Calculated properties

CaZr2Ni2 in I4/mmm / HISS / volume 20.1 Å^3/atom
CsSnF2Br in Cm, -1.5% uniaxial strain along [010] / PBEsol / largest Sn–ligand distance in the first coordination shell 2.062 Å / average transverse strain 0.280 %